DFT results

Interstitial Mo in monoclinic HfO2 (P21/c) (charge +3, spin 1/2, about C1 symmetry, nucleus: O with 1 Mo at 2.09 Å, 3 Hf at 2.10 to 2.28 Å and 1 O at 2.40 Å, 2.09 Å from the atom with the most spin) was studied in PBEsol on HSE06 geometries, where its ¹⁷O isotropic hyperfine coupling constant equals -4.18 MHz, its oxygen-17 anisotropic hyperfine constant b, defined by A∥ = a + 2b equals -5.23 MHz, its C_Q(¹⁷O) equals -3.40 MHz and its Voronoi atomic spin population ρ equals 0.035 electrons.